Q: What does transition-state theory on RPBE with PBEsol's prefactor give for a single Ir adatom on W(211) (remark: the same calculation in r2SCAN+rVV10 missed its lab check on barriers; the prefactor is assumed, and may be tenfold off)?
A: The exchange rate per path with a surface atom at 25 °C is 2.6e-17 s⁻¹, the exchange rate per path with a surface atom at 100 °C is 1.6e-11 s⁻¹, the exchange rate per path with a surface atom at 250 °C is 6.2e-05 s⁻¹ and the exchange rate per path with a surface atom at 400 °C is 0.28 s⁻¹.

Q: What does transition-state theory on PBEsol with r2SCAN+rVV10's prefactor give for Co_1 on Cu(110) (remark: the same calculation in r2SCAN+rVV10 missed its lab check on barriers; the prefactor is assumed, and may be tenfold off)?
A: The exchange rate per path with a surface atom at 25 °C is 8e+07 s⁻¹, the exchange rate per path with a surface atom at 100 °C is 7.1e+08 s⁻¹, the exchange rate per path with a surface atom at 250 °C is 8.5e+09 s⁻¹ and the exchange rate per path with a surface atom at 400 °C is 3.4e+10 s⁻¹.